DFT results

We ran r2SCAN+rVV10 with HSE06 band edges on Ru(10-10)/1L-MoSi2N4 (remark: this method failed a lab check: a barrier's change between two contacts, against spectra) and found that its electron barrier is 0.162 eV and its hole barrier is 2.21 eV.
When F-43m ZnTe(110) on P21/c NdSe2(100), fit 2 is calculated with r2SCAN+rVV10, the work of separation is 0.559 J/m², the shortest distance across is 2.56 Å and the interface dipole is 0.237 eV.
When a film of PbCl2(001) on hexagonal CdSe(11-20), coincidence cell 3 is calculated with r2SCAN+rVV10, the work of separation is 0.274 J/m², the shortest distance across is 2.71 Å and the interface dipole is -0.0346 eV.
We ran r2SCAN+rVV10 on a film of RuO2(101) on tetragonal GeO2(101) and found that its shortest distance across is 1.90 Å and its interface dipole is -1.32 eV.
When P-3m1 MgBr2(0001) on P4mm PbTiO3(100) is calculated with r2SCAN+rVV10, the work of separation is 0.274 J/m², the shortest distance across is 3.12 Å and the interface dipole is -0.306 eV.
When a film of Ca(111) on YNi2(110), coincidence cell 4 is calculated with r2SCAN+rVV10, the work of separation is 2.33 J/m², the shortest distance across is 2.70 Å and the contact potential is -0.918 eV.
We ran r2SCAN+rVV10 on BL Cu2WS4 (remark: this method failed a lab check: work of separation) and found that its work of separation is 0.286 J/m².
When cubic AcCoSi (space group P213) is calculated with r2SCAN, the net magnetic moment is 0.00 μB/atom.